Simulation summary

Crystal; Space group; System; experiment; Functional; Remark; Result
trigonal nickel bismuth telluride (NiBiTe); P3m1; -; -; DFT (r2SCAN); -; "electronic DOS in a window of about ±0.2 eV centered on the Fermi energy 0.393 states/eV per atom; mean magnitude of the group velocity on the Fermi surface 7.546 10⁵ m/s"
orthorhombic scandium germanide (Sc₅Ge₃); Fmmm; Mn incorporated on the Sc sublattice (MnSc) (14-fold site), 1 in 20; -; DFT (r2SCAN); -; "spin polarisation of the electronic states near the Fermi level 25.34 %; total spin magnetic moment of the cell 8.584 μ_B; maximum site-projected spin moment 4.100 μ_B"
tetragonal YCu₂BiO₂Se₂; P4mm; P incorporated on the Se sublattice (PSe) (site 1 of 2), 1 in 8; -; N12; -; substitution energy 0.95 eV
tetragonal Rb₂TeCl₂Br₄; I4/m; (101) facet, 6.1 Å film; -; HSEsol+SOC; doubtful: it includes the strain energy of another functional's geometry; E_surf 0.05 J/m2
tetragonal calcium iron carbide (CaFeC); P4/nmm; (101) facet, 12.6 Å film; -; DFT-PBEsol; -; E_surf 1.51 J/m2
monoclinic barium silver chromium telluride (BaAgCrTe₃); P2₁/m; (010) facet, 8.5 Å film; -; HISS; -; magnetic moment 0.50 μ_B/atom
potassium sodium scandium fluoride (K₂NaScF₆); -; (100) thin film, about 12 Å thick; -; DFT (LDA); -; CBM depth below vacuum 2.19 eV
orthorhombic HfTiW₁₄ intermetallic; Cmmm; neutral W monovacancy (VW) (site 3 of 6), 32-atom cell, from the pure elements; -; MACE-MPA-0 (machine-learned potential); -; E_f 2.84 eV
Fe4CoPd2Ni; P4mm; (110) surface, 7.5 Å film; -; DFT (r2SCAN); doubtful: it includes the strain energy of another functional's geometry; E_surf 2.10 J/m2
CuAu3Li16; I4/m; -; -; MACE-MPA-0 (machine-learned potential); -; compression modulus 26 GPa
Y2TaPt4Ge3; C222; -; -; DFT-PBEsol; -; "lattice parameter a 5.784 angstrom; b 5.850 angstrom; cell length c 10.86 angstrom"
K2CaCdSb2; P-4m2; Bi substituting for Cd, 1 in 4; -; TM; doubtful: the moment doesn't fit the electron count, so bands are partly filled on this k-mesh; theoretical ε(lowest unoccupied) − ε(highest occupied) 0.000 eV
rhombohedral Cd₄HgS₂Se₃; R3m; -; -; HSE12; -; theoretical direct band gap 1.272 eV
tetragonal ZrTi₂Fe₂Cu intermetallic; I4mm; -; -; N12; -; "reflectance (589 nm) 55.17 %; refractive index n (λ = 589 nm) 3.622; extinction coefficient κ (λ = 589 nm) 3.310; refractive index n (λ = 193 nm) 0.864; extinction coefficient κ (λ = 193 nm) 2.379"
monoclinic SnGeSSe₃; C2/m; -; -; r2SCAN+D3(BJ); -; "lattice parameter a 25.35 angstrom; b 3.674 angstrom; cell length c 6.347 angstrom"
rhombohedral GdZnPO; R-3m; (11-20) facet, 7.8 Å film; -; DFT (r2SCAN); -; magnetic moment 1.75 μ_B/atom
tetragonal Mo₂GeSi₃; P4mm; (110) facet, 9.1 Å film; -; r2SCAN+rVV10; -; electronic DOS in a window of about ±0.2 eV centered on the Fermi energy 0.403 states/eV per atom
orthorhombic YHfNi₂Al₄ intermetallic; Amm2; (010) facet, 10.1 Å film; -; DFT (r2SCAN); -; electronic DOS in a window of about ±0.2 eV centered on the Fermi energy 0.461 states/eV per atom
orthorhombic mercury(II) selenide; Pmmn; (100) facet, 8.7 Å film; HgSe (F-43m): ionisation energy = 5.8 eV (photoelectric threshold); DFT (LDA); -; ionization potential (IP) 5.59 eV
TaMoCo4Pt2; Amm2; neutral Pt-on-Ta antisite, 32-atom cell, from the pure elements; -; BEEF-vdW; doubtful: it includes the strain energy of another functional's geometry; E_f 1.97 eV
orthorhombic Cu₂HgSiS₄; Pmn2₁; Sn incorporated on the S sublattice (SnS) (site 1 of 3), 1 in 16; -; hybrid DFT (HSE06); -; "theoretical largest spacing between adjacent energy levels near the Fermi level 1.148 eV; theoretical ε(lowest unoccupied) − ε(highest occupied) 1.148 eV"
monoclinic barium calcium selenide (BaCa₄Se₅); C2/m; -; -; DFT (r2SCAN); -; mh* (harmonic average over directions) 0.454 m0
Cd2Zn2S3Se; R3m; (11-20) surface, 6.0 Å film; -; HISS; -; theoretical Eg 3.27 eV
monoclinic Mg₃CdZn₂Te₃S₃; Pm; -; -; DFT-PBEsol; -; "mh* (harmonic average over directions) 0.404 m0; ΔE_mix vs. R3m Mg₃CdZn₂S₆ and R3m Mg₃CdZn₂Te₆ 40.68 meV/atom"